Calculated properties

crystal & system & theory & remark & bond dissociation energy at 0 K [eV] \\
\hline
PtBr(CO) → Pt(CO) + Br (gas phase) & - & ωB97M-V//ωB97X-D3(BJ) & not checked against measurements & 2.74 \\
CaH$_2$ → CaH + H (gas phase) & - & ωB97M-V//ωB97X-D3(BJ) & not checked against measurements & 2.68 \\
TaOCl → TaO + Cl (gas phase) & - & PBE0-D3(BJ)//ωB97X-D3(BJ) & not checked against measurements; a ground state's spin is unsure; lacks the spin-orbit correction & 4.66 \\
SeHCl → SeH + Cl (gas phase) & - & ωB97M-V//ωB97X-D3(BJ) & not checked against measurements & 2.50 \\
gas-phase dissociation AlMe2(nPr) → AlMe(nPr) + CH3 & - & r2SCAN-D4//ωB97X-D3(BJ) & not checked against measurements & 3.26 \\
gas-phase dissociation CHF2CH2 → CH2=CF2 + H & parent molecule: 2,2-difluoroethyl radical & r2SCAN-D4//ωB97X-D3(BJ) & not checked against measurements & 1.64 \\
gas-phase dissociation Zn(Me-amd) → Zn + Me-amd & Me-amd: N,N'-dimethylacetamidinato & PBE0-D3(BJ)//ωB97X-D3(BJ) & not checked against measurements & 1.16 \\
gas-phase dissociation WCp(CO) → WCp + CO & - & B2GP-PLYP-D3(BJ)//ωB97X-D3(BJ) & not checked against measurements; a ground state's spin is unsure; a structure keeps a stray imaginary mode & 2.28 \\
bond scission in a free Ir(C$_2$H$_4$)(CO) molecule to form Ir(C$_2$H$_4$) and CO & - & PBE0-D3(BJ)//ωB97X-D3(BJ) & not checked against measurements & 2.53 \\
BH$_3$(OH$_2$) → BH$_2$(OH$_2$) + H (gas phase) & - & CCSD(T)//ωB97X-D3(BJ) & not checked against measurements & 4.38 \\
gas-phase dissociation HfCp → Hf + Cp & - & CCSD(T)//ωB97X-D3(BJ) & not checked against measurements; spin-contaminated; an atom's spin-orbit lowering may be too small & 4.37 \\
the gas-phase dissociation SiH2(AsH3) → SiH(AsH3) + H & - & B2GP-PLYP-D3(BJ)//ωB97X-D3(BJ) & not checked against measurements & 3.14 \\
the gas-phase dissociation AlCl2(OH2) → AlCl2 + H2O & - & B2GP-PLYP-D3(BJ)//ωB97X-D3(BJ) & not checked against measurements & 0.78 \\
bond scission in a free Ir(NH$_2$)$_2$ molecule to form Ir(NH$_2$) and NH$_2$ & - & ωB97M-V//ωB97X-D3(BJ) & not checked against measurements & 3.60 \\
the gas-phase dissociation InMe3(OH2) → InMe2(OH2) + CH3 & - & PBE0-D3(BJ)//ωB97X-D3(BJ) & not checked against measurements & 2.69 \\
reaction Si(SiH$_3$)(g) → Si(g) + SiH$_3$(g) & - & ωB97M-V//ωB97X-D3(BJ) & not checked against measurements & 2.54 \\
gas-phase dissociation BH2(SiMe3) → BH2 + SiMe3 & - & PBE0-D3(BJ)//ωB97X-D3(BJ) & not checked against measurements & 3.58 \\
bond scission in a free TiCl$_2$(NH$_3$) molecule to form TiCl$_2$ and NH$_3$ & - & CCSD(T)//ωB97X-D3(BJ) & not checked against measurements & 1.28 \\
the gas-phase dissociation BMe2(CH2tBu) → BMe2 + CH2tBu & - & B2GP-PLYP-D3(BJ)//ωB97X-D3(BJ) & not checked against measurements & 4.15 \\
WOCl$_4$(AsH$_3$) → WCl$_4$(AsH$_3$) + O (gas phase) & - & r2SCAN-D4//ωB97X-D3(BJ) & not checked against measurements & 6.09 \\
gas-phase dissociation SiHMe3 → SiMe3 + H & - & PBE0-D3(BJ)//ωB97X-D3(BJ) & not checked against measurements & 3.79 \\
the gas-phase dissociation AlH2(OtBu) → AlH2 + OtBu & - & r2SCAN-D4//ωB97X-D3(BJ) & not checked against measurements & 4.74 \\
the gas-phase dissociation SiCl2(OEt) → SiCl(OEt) + Cl & - & PBE0-D3(BJ)//ωB97X-D3(BJ) & not checked against measurements & 2.85 \\
bond scission in a free MnCl(CO) molecule to form MnCl and CO & - & ωB97M-V//ωB97X-D3(BJ) & not checked against measurements & 0.60 \\
gas-phase dissociation RhCp(CO)(PF3) → Rh(CO)(PF3) + Cp & - & PBE0-D3(BJ)//ωB97X-D3(BJ) & not checked against measurements & 3.74 \\
gas-phase dissociation SeMe(NCO) → SeMe + NCO & - & B2GP-PLYP-D3(BJ)//ωB97X-D3(BJ) & not checked against measurements & 2.68 \\
gas-phase dissociation Ge(OH)(acac) → Ge(OH) + acac & acac: acetylacetonato & B2GP-PLYP-D3(BJ)//ωB97X-D3(BJ) & not checked against measurements & 4.21 \\
gas-phase dissociation GeMe2Cl → GeMeCl + CH3 & - & ωB97M-V//ωB97X-D3(BJ) & not checked against measurements & 1.66 \\
gas-phase dissociation Hmmp → CH3OCHC(CH3)2OH + H & parent molecule: 1-methoxy-2-methyl-2-propanol & r2SCAN-D4//ωB97X-D3(BJ) & not checked against measurements & 3.85 \\
gas-phase dissociation Zr(MeCp)Me(OMe) → Zr(MeCp)Me + OCH3 & - & PBE0-D3(BJ)//ωB97X-D3(BJ) & not checked against measurements & 4.90 \\
ScOF → ScF + O (gas phase) & - & CCSD(T)//ωB97X-D3(BJ) & not checked against measurements & 6.66 \\
ZrBr$_4$ → ZrBr$_3$ + Br (gas phase) & - & B2GP-PLYP-D3(BJ)//ωB97X-D3(BJ) & not checked against measurements & 4.33 \\